Calculations on a neutral Y vacancy in YScN2 in R-3m (28-atom cell, from the pure elements) with r²SCAN yield a defect formation energy of 9.02 eV.
Calculations on neutral antisite titanium on the platinum sublattice (TiPt) (site 2 of 4) in tetragonal Ti2Pt9Ge in P4/mmm (24 atoms per supercell, pure elements as reference) with HSE (remark: doubtful: it includes the strain energy of another functional's geometry) yield a defect formation energy of 0.26 eV.
Calculations on neutral antisite titanium on the tungsten sublattice (TiW) (site 1 of 3) in trigonal Hf3Ti2W3C4 in P3m1 (48 atoms per supercell, pure elements as reference) with SG4 (remark: doubtful: it includes the strain energy of another functional's geometry) yield a defect formation energy of -2.14 eV.
Calculations on neutral antisite lead on the sulfur sublattice (PbS) (site 3 of 3) in monoclinic Pb7S3SeTe3 in Cm (42 atoms per supercell, pure elements as reference) with HSE (remark: doubtful: it includes the strain energy of another functional's geometry) yield a defect formation energy of 2.95 eV.
Calculations on neutral antisite selenium on the tin sublattice (SeSn) in tetragonal YSnSe2O in P4/nmm (30 atoms per supercell, pure elements as reference) with PET-OMat-S (machine-learned potential) (remark: doubtful: it includes the strain energy of another functional's geometry) yield a defect formation energy of 1.21 eV.
With GGA-PBEsol, we obtain for a neutral C interstitial in Hf8Ga2C3N3 in P-3m1 (48-atom cell, from the pure elements) a defect formation energy of 2.04 eV.
With r²SCAN, we obtain for a neutral gold vacancy (VAu) in hexagonal Pd5AuIn3 in P6_3/mcm (36 atoms per supercell, pure elements as reference) a defect formation energy of 0.77 eV.
With r²SCAN, we obtain for a neutral Sc vacancy in scheelite-type ScVO4 in I41/a (24-atom cell, from the pure elements) a defect formation energy of 14.73 eV.
Calculations on a neutral Y-on-Bi antisite in Y4Bi3 in I-43d (28-atom cell, Y-rich) with HSE (remark: doubtful: it includes the strain energy of another functional's geometry) yield a defect formation energy of 1.67 eV.
Calculations on neutral interstitial barium (Ba_i) in trigonal BaScV2O8 in P-3m1 (36 atoms per supercell, pure elements as reference) with BLYP (remark: doubtful: it includes the strain energy of another functional's geometry) yield a defect formation energy of -8.47 eV.
With HSE, we obtain for neutral antisite ruthenium on the iridium sublattice (RuIr) (site 2 of 2) in tetragonal Sc4RuIr3 in I4/mmm (32 atoms per supercell, pure elements as reference) (remark: doubtful: it includes the strain energy of another functional's geometry) a defect formation energy of 0.98 eV.
Calculations on a neutral titanium vacancy (VTi) in hexagonal TiFeSi in P-62m (27 atoms per supercell, pure elements as reference) with PET-OMat-S (machine-learned potential) yield a defect formation energy of 3.19 eV.